According to DFT-r2SCAN, Rh 3d in CaRh2Ga3 [#63] (reference: rhodium, in space group 225) has a Fermi-referenced E_B of 306.98 eV, a core-level ΔE_b of -0.22 eV, a core-level binding energy shift due to initial-state effects of -0.58 eV and a BE shift due to core-hole screening of 0.36 eV.
According to DFT-HSE06, O 1s in antiperovskite Ba3SnO (remark: The crystal has few states at the Fermi level, so the lifted electron may raise that level in the supercell, and the energy with it. In r2SCAN such crystals' lines lay up to 0.8 eV above those with the electron taken out) has a Fermi-referenced E_B of 528.84 eV.